Calculated properties

Compound, Case, Functional, Remark, Polarisation switching barrier [meV per formula unit], "Energy of the switched state relative to the initial state, with the dopant sites unchanged [meV per formula unit]", "c-axis spontaneous polarization, half the polarization change on switching [μC/cm2]"
polar orthorhombic (Pca21) HfO2 with Sr on 3.12% of the cation sites and compensating vacancies on 1.56% of the O sites, "(001) film at +1% biaxial strain, one quasi-random Hf31SrO63 cell, uniform polarization reversal with oxygen crossing the cation planes, through Pbcm", GGA-PBEsol, not checked against measurements, 165.6, -0.1, 66.7